Formula	System	Theory	Remark	Result
gaseous TaO2Cl	name: chlorodioxotantalum	ωB97X-D3(BJ)	-	Ta-O distance (center to ligand) 1.723 Å; Ta-Cl distance 2.319 Å; Cl-Ta-O angle 113 degrees; O-Ta-O angle 108 degrees
gaseous Ta(OMe)⁻	quartet, anion of: methoxotantalum	ωB97X-D3(BJ)	-	Ta-O distance 1.948 Å
gaseous TaOBr⁺	doublet, cation of: bromooxotantalum	ωB97X-D3(BJ)	-	Ta-O distance 1.666 Å; Ta-Br distance 2.340 Å; Br-Ta-O angle 105 degrees
second transition state in the aqueous cleavage of the Ta-O bond of TaO(OH)2-OTaO(OH)2 (a cluster model of Ta2O5) by HF2⁻ with NH4⁺	3 further explicit waters, etchant at 1 mol/L, its parts already together, a path on which the metal first binds the new group; at this point: Ta-F forms	B3LYP-D4/C-PCM	-	Ta-O distance (bond to the leaving group) 1.866 Å; magnitude of the imaginary frequency 87 cm-1; Ta-F distance (forming bond) 3.366 Å; angle between the forming bond and the bond to the leaving group 67 degrees
gaseous Ta(OH)4	name: tetrahydroxotantalum	ωB97X-D3(BJ)	-	Ta-O distance (center to ligand) 1.916 Å; smallest O-Ta-O angle 94 degrees; largest O-Ta-O angle 140 degrees
gaseous TaO2F⁻	doublet, anion of: fluorodioxotantalum	ωB97X-D3(BJ)	-	Ta-O distance (center to ligand) 1.768 Å; Ta-F distance 1.953 Å; F-Ta-O angle 116 degrees; O-Ta-O angle 112 degrees
gaseous TaOF⁺	doublet, cation of: fluorooxotantalum	ωB97X-D3(BJ)	-	Ta-O distance 1.664 Å; Ta-F distance 1.812 Å; F-Ta-O angle 105 degrees
gaseous TaO(NH2)3	-	PBE0-D3(BJ)	a structure keeps a stray imaginary mode	Ta-O distance (centre to ligand) 1.712 Å; Ta-N distance (centre to ligand) 1.983 Å; intrinsic atomic orbital charge on the central Ta 1.63 e; Bader charge on the central Ta 2.70 e
the third transition state in the aqueous cleavage of the Ta-O bond of TaO(OH)2-OTaO(OH)2 (a cluster model of Ta2O5) by H2SO4	3 further explicit waters, etchant at 1 mol/L, its parts already together, a path on which the metal first binds the new group; at this point: H transfer	B3LYP-D4/C-PCM	-	Ta-O distance (bond to the leaving group) 2.328 Å; magnitude of the imaginary frequency 720 cm-1
protolysis reaction TaF$_{5}$(g) + CH$_{3}$CH(CH$_{3}$)OH(g) → Ta(CH$_{3}$CH(CH$_{3}$)O)F$_{4}$(g) + HF(g)	-	ωB97X-D3(BJ)	-	Ta-O distance (new bond in the first product) 1.83 Å; Ta-O Mayer bond order (new bond in the first product) 1.23; Hirshfeld charge on the Ta in the first product 0.96 e; H-F distance (new bond in the second product) 0.93 Å; H-F Mayer bond order (new bond in the second product) 0.97
gaseous TaOCl3	-	PBE0-D3(BJ)	-	Ta-O distance (centre to ligand) 1.695 Å; Ta-Cl distance (centre to ligand) 2.271 Å; intrinsic atomic orbital charge on the central Ta 1.44 e; Bader charge on the central Ta 2.58 e
the fourth transition state in the aqueous cleavage of the Ta-O bond of TaO(OH)2-OTaO(OH)2 (a cluster model of Ta2O5) by H2SO4	3 further explicit waters, etchant at 1 mol/L, its parts already together, a path on which the metal first binds the new group; at this point: Ta-O breaks	B3LYP-D4/C-PCM	-	Ta-O distance (bond to the leaving group) 3.201 Å; magnitude of the imaginary frequency 57 cm-1
second intermediate in the aqueous cleavage of the Ta-O bond of TaO(OH)2-OTaO(OH)2 (a cluster model of Ta2O5) by HF2⁻ with NH4⁺	3 further explicit waters, etchant at 1 mol/L, its parts already together, a path on which the metal first binds the new group; at this point: with the bond whole and a new group other than water on the metal	B3LYP-D4/C-PCM	-	Ta-O distance (bond to the leaving group) 1.897 Å
gaseous TaOI2	name: diiodooxotantalum	ωB97X-D3(BJ)	-	Ta-O distance 1.697 Å; Ta-I distance (center to ligand) 2.619 Å; I-Ta-I angle 131 degrees; I-Ta-O angle 114 degrees
transition state in the aqueous cleavage of the Ta-O bond of TaO(OH)2-OTaO(OH)2 (a cluster model of Ta2O5) by acid hydrolysis with H3O⁺	1 further explicit water, etchant at 1 mol/L, hydrolysis; at this point: Ta-O breaks	B3LYP-D4/C-PCM	-	Ta-O distance (bond to the leaving group) 3.250 Å; magnitude of the imaginary frequency 58 cm-1
gaseous TaOI⁻	doublet, anion of: iodooxotantalum	ωB97X-D3(BJ)	-	Ta-O distance 1.726 Å; Ta-I distance 2.745 Å; I-Ta-O angle 126 degrees
gaseous TaOCl⁺	doublet, cation of: chlorooxotantalum	ωB97X-D3(BJ)	-	Ta-O distance 1.666 Å; Ta-Cl distance 2.200 Å; Cl-Ta-O angle 105 degrees
gaseous Ta(O)Me3	name: trimethyloxotantalum	ωB97X-D3(BJ)	-	Ta-O distance 1.711 Å; Ta-C distance (center to ligand) 2.156 Å; C-Ta-C angle 111 degrees; C-Ta-O angle 108 degrees
gaseous TaO(NH2)2⁺	singlet, cation of: diamidooxotantalum	ωB97X-D3(BJ)	-	Ta-O distance 1.684 Å; Ta-N distance (center to ligand) 1.933 Å; N-Ta-N angle 112 degrees; N-Ta-O angle 106 degrees
gaseous Ta(OEt)3⁺	doublet, cation of: triethoxotantalum	ωB97X-D3(BJ)	-	Ta-O distance (center to ligand) 1.826 Å; O-Ta-O angle 120 degrees